Crystal  Space group  Theory  Result
InZrCu4  F-43m  BLYP  formation energy from the elements -0.1 eV/atom
SnHfS4  C2/m  sX-LDA  computed E_g (direct) 1.260 eV
Be2SnPbAs4  I-4  HSE12s  computed E_g (direct) 0.857 eV
CdSnSb2  Fdd2  DFT (PBEsol)  mean atomic volume 34 Å³ per atom